V-Co compound V11Co (space group Immm) by N12 → calculated bandgap energy 0.00 eV
Ir-Pt compound Ir5Pt (space group P4/mmm) by MACE-MPA-0 (machine-learned potential) → lowest optical phonon frequency at Γ (imaginary shown as negative) 71.67 cm⁻¹
cesium silver zinc selenide (CsAgZnSe2) (space group Cmme) by r2SCAN+D4 → atomic volume 28.8 A^3/atom
Hf-Pd-Cu compound HfPdCu (space group I4mm) by r2SCAN+D3(BJ)-ATM → electronic DOS in a window of about ±0.2 eV centered on the Fermi energy 0.359 states/eV per atom, average v_F 5.348 10⁵ m/s
Ti-Cr-Zn compound Ti2CrZn (space group P4/mmm) by AM05 → electronic DOS in a window of about ±0.2 eV centered on the Fermi energy 0.957 states/eV per atom, average v_F 2.824 10⁵ m/s
thallium strontium bismuth oxide (TlSr2BiO5) (space group Immm) by DFT (r2SCAN) → atomic volume 17.3 A^3/atom
Mn2Ge (space group P63/mmc), +2.25% biaxial strain in the (0001) plane by optPBE-vdW → electronic DOS in a window of about ±0.2 eV centered on the Fermi energy 0.960 states/eV per atom, spin polarization near E_F -11.99 %, maximum site-projected spin moment 2.328 μ_B
HfNbCS (space group P-6m2) by DFT-PBEsol → atomic volume 13.9 A^3/atom